First-principles data

When Hg2Cd (I4/mmm, no. 139) (at the lattice parameters of Hf2Cd) is calculated with r2SCAN meta-GGA, the density of states N(E) averaged over approximately EF ± 0.2 eV is 0.319 states/eV per atom and the Fermi velocity averaged over the Fermi surface is 12.64 10⁵ m/s.